Computed values

Formula  Method  Remark  Nearest-neighbour Al–W distance in charge state -1 [Å]  net atomic charge of Al from Bader analysis, charge state -1 [e]  Total spin magnetization for charge state -2 [μ_B]  Nearest-neighbour Al–W distance in charge state -2 [Å]  net atomic charge of Al from Bader analysis, charge state -2 [e]
Al_S in free-standing monolayer 2H-WS2  HSE  such sites, shapes and spins missed their lab check  2.64  1.09  1  2.62  1.18